DFT results

Compound	Symmetry	System	Functional	Electron potential-energy step across the fault, towards the cation face [eV]
SiC	P63mc	single Shockley stacking fault (3,1) on (0001), 4H polytype, Zhdanov numbers counted towards the Si face	PBEsol on r2SCAN geometries	-0.001